{"formula": "Si2S3O", "sg": "No. 5", "case": "+1% isotropic strain within the (010) plane", "xc": "HSE12s", "volume [Å³/atom]": 21.0}
{"formula": "WSi2C3", "sg": "No. 44", "case": "[001] axis strained uniaxially by -0.75%", "xc": "BEEF-vdW", "density of states within about 0.2 eV of the Fermi level [states/eV per atom]": 0.444, "energy relative to the unstrained cell [meV/atom]": 0.469, "uniaxial stress, positive in tension [GPa]": -1.709}